Formula; Space group; Theory; Result
rhombohedral Zr7Co6; R-3m, rhombohedral; MACE-MPA-0 (machine-learned potential); "G_Hill 40.79 GPa; modulus of elasticity (Hill average) 111.2 GPa; elastic tensor component C11 213.8 GPa; elastic tensor component C12 87.52 GPa; elastic tensor component C13 103.0 GPa; elastic tensor component C33 210.1 GPa"
tetragonal MgCdSe2; I-42d, tetragonal; SevenNet-l3i5+D3(BJ) (machine-learned potential); "G_Hill 14.62 GPa; modulus of elasticity (Hill average) 39.86 GPa; elastic tensor component C11 59.12 GPa; elastic tensor component C12 42.50 GPa; elastic tensor component C13 42.77 GPa; elastic tensor component C33 61.32 GPa"
rhombohedral indium fluoride (InF3); R-3c, rhombohedral; optB88-vdW; "G_Hill 22.94 GPa; modulus of elasticity (Hill average) 60.28 GPa; elastic tensor component C11 79.71 GPa; elastic tensor component C12 30.97 GPa; elastic tensor component C13 46.38 GPa"
trigonal InSc2N3; P-3m1, trigonal; PET-MAD-S 1.6+D3(BJ) (machine-learned potential); "G_Hill 135.0 GPa; modulus of elasticity (Hill average) 330.9 GPa; elastic tensor component C11 407.9 GPa; elastic tensor component C12 105.9 GPa; elastic tensor component C13 94.08 GPa; elastic tensor component C33 406.0 GPa"